Calculated properties

When a neutral Zn vacancy (site 1 of 2) in TiRh4Zn2Ge (P4/mmm) (32-atom cell) is calculated with DFT (r2SCAN), the density of states within about 0.4 eV of the Fermi level is 0.239 states/eV per atom.
When a neutral Pt-site vacancy (V(Pt)) (next to 2 Cu and 10 Pt) in CuPt₈ (I4/mmm, No. 139) (calculated in a cell of 27 atoms) is calculated with DFT (r2SCAN), the density of states within about 0.4 eV of the Fermi level is 1.198 states/eV per atom.
When a Bi-on-Sn substitution (Bi(Sn)) (site 1 of 3) in Sn₄Ag₃MgBa₂ (C222, No. 21) (site fraction 1/12) is calculated with DFT (r2SCAN), the density of states within about 0.4 eV of the Fermi level is 0.406 states/eV per atom.
We ran hybrid DFT (HSE06) on Hf3Ti2Ge3 (P63/mcm) and found that its density of states within about 0.4 eV of the Fermi level is 0.381 states/eV per atom.